compound & space group & system & theory & remark & net magnetic moment of the simulation cell (spin only) [μB] & largest local magnetic moment (spin contribution) [μB] \\
\hline
Mo2S3Se & P-3m1 & neutral Mo vacancy (next to 3 S and 3 Se), 36-atom cell & LDA & - & 0.000 & 0.000 \\
Cd3ZnS4 & P-43m & neutral Zn vacancy, 32-atom cell & GGA-PBEsol & doubtful: the moment doesn't fit the electron count, so bands are partly filled on this k-mesh & 0.652 & 0.061 \\
Cs$_2$Mn$_3$S$_4$ & Ibam & Fe-for-Mn substitution (site 1 of 2), 16.7% Fe & GGA-PBEsol & not the ground state & 27 & 4.184 \\
CoCr$_2$O$_4$ spinel & - & neutral vacant Co site, 28-atom cell & revTPSS & - & 13 & 2.643 \\